## rutile TiO2, Zn-for-Ti substitution, charge -1, spin 1/2, about Cs symmetry, nucleus: Ti with 6 O at 1.92 to 2.03 Å, 4.52 Å from the atom with the most spin, mean of 2 alike
DD-PBE0 on HSE06 geometries results
remark: this charge is never the stable one
isotropic ⁴⁷Ti hyperfine coupling a: -0.29 MHz
axial ⁴⁷Ti hyperfine coupling b (A∥ = a + 2b): -0.18 MHz
quadrupole coupling eQVzz/h of ⁴⁷Ti: -18.1 MHz
net spin on the atom (in its Voronoi cell): 0.000 electrons